DFT results

formula, symmetry, case, experiment, method, remark, bulk modulus [GPa]
CoPt₂Cu₂, No. 164, -, -, MACE-MPA-0 (machine-learned potential), -, 195
FeGe₂, No. 12, -, -, DFT-PBEsol, -, 144
La₆InPb₂, No. 189, -, -, PET-OMat-S (machine-learned potential), -, 37
NbAuAl, P63/mmc, -, -, DFT-r2SCAN, -, 170
CoAuSn, No. 139, -, -, MACE-MPA-0 (machine-learned potential), -, 92
Sr₂HfPtO₆, No. 12, -, -, MACE-MPA-0 (machine-learned potential), -, 159
ordered Rb₀.₅Na₀.₅PbP, No. 156, -, -, PET-OMat-S (machine-learned potential), -, 21
La₃Ru₂Ga₃, No. 12, -, -, DFT-PBEsol, -, 73
PtAg₃, No. 139, -, -, DFT-HSE06, -, 122
Ga₆AsSb₅, No. 25, -, -, DFT-PBEsol, -, 53
As₂SeTe₂, No. 166, in the Sc₂SeTe₂ lattice, -, r2SCAN+rVV10, -, 28
β-InSe, -, starting from the P63/mmc structure, "InSe (γ, R3m): bulk modulus = 24 GPa (single crystal, single-crystal XRD)", vdW-DF3-opt2, -, 26
SnSi₇C₃Ge₅, No. 160, -, -, PET-OMat-S (machine-learned potential), -, 88
ScHfNi₄Al₂, No. 187, -, -, DFT-r2SCAN, -, 146
ordered HfSe₀.₅Te₀.₂₅S₁.₂₅, No. 8, -, -, rVV10, -, 34
PtSe₂O₈, No. 12, -, -, rev-vdW-DF2, -, 21
Hf₄N₂AsS, No. 187, -, -, MACE-MPA-0 (machine-learned potential), -, 159
AgZn₂InSe₄, No. 6, -, -, SG4, -, 57
TlHgSbBr6, P312, -, -, PET-OMAD-S (machine-learned potential), -, 17
ScPdGa, P63/mmc, -, -, DFT-PBEsol, -, 119
WRh, Pmma, -, -, DFT-r2SCAN, -, 316
Ca₂RuPtO₆, No. 12, -, -, PET-OMat-S (machine-learned potential), -, 150
Cd2Zn3SSe4, R3m, -, -, Stillinger-Weber (force field), -, 64
NiCrSb2, P63/mmc, -, -, DFT-r2SCAN, not the ground state, 70